Calculated properties

1. perovskite MgGeO3 [Pnma]: mBJ electron effective mass 0.46 m₀
2. In5GaSe6, nanosheet: PBEsol electron effective mass 0.17 m₀
3. hexagonal Na2CO3, (0001)-plane biaxial strain: +3%: PBE electron effective mass 0.60 m₀
4. cubic Mg4SnSiO8 [F-43m]: LDA electron effective mass 0.33 m₀
5. HfZrGe2Se8 [P2]: PBE electron effective mass 0.27 m₀
6. half-Heusler HfNiSi, (001)-plane biaxial strain: -3%: PBEsol (remark: doubtful) electron effective mass 0.65 m₀
7. rhombohedral ordered Cd0.5Zn0.5S [R3m], under uniaxial strain of -1.6% in the [0001] direction: PBE electron effective mass 0.15 m₀
8. AlSc4InN6 [C2/m]: r2SCAN electron effective mass 0.43 m₀